DFT-LDA gives TaRhAl$_{5}$ (space group P4/mmm) a cell volume per atom of 16 Å³/atom.
GGA-PBEsol predicts that Ba$_{2}$InTe$_{4}$ (space group P2$_{1}$/m) (+3% biaxial strain in the (001) plane, other dimensions held) has an average DOS within approximately ±0.4 eV of the Fermi level of 0.099 states/eV per atom, an energy relative to the unstrained structure of 12.81 meV/atom and a mean in-plane stress σ$_{∥}$ (positive = tensile) of 1.782 GPa.
PET-OMAD-S (machine-learned potential) predicts that Ca5Ag4Al (space group P4/mmm) (remark: without LO-TO splitting) has a highest phonon wavenumber at q = 0 (without LO–TO splitting) of 215 cm⁻¹.
HSE predicts that Hg$_{2}$Zn$_{5}$S$_{5}$Se$_{2}$ (space group R3m) has a calculated lowest direct bandgap of 1.720 eV.
HSE predicts that Pb$_{2}$Sn$_{2}$HgS$_{5}$ (space group Cm) (+1.5% biaxial strain in the (001) plane) has a longest S–X distance (X = first-shell neighbor) of 3.218 Å and an out-of-plane strain normal to (001) of -1.164 %.
GGA-PBEsol gives ordered LaGe$_{0.25}$Si$_{0.75}$ (space group Pmm2) (+1.5% biaxial strain in the (001) plane) an average DOS within approximately ±0.2 eV of the Fermi level of 0.935 states/eV per atom, an energy relative to the unstrained structure of 5.067 meV/atom and a mean in-plane stress σ$_{∥}$ (positive = tensile) of 2.057 GPa.
SevenNet-l3i5 (machine-learned potential) predicts that LiAgGaBO$_{4}$ (space group I$\bar{4}$) has a cell volume per atom of 11 Å³/atom.
GGA-PBEsol gives Au2GaS3 (space group Cc) a density of 7.418 g/cm^3, a ⟨d$_{NN}$⟩ of 2.314 Å, an a of 7.306 Å, a cell length b of 11.73 Å, a lattice parameter c of 6.362 Å and a β angle of the conventional unit cell of 113.1 °.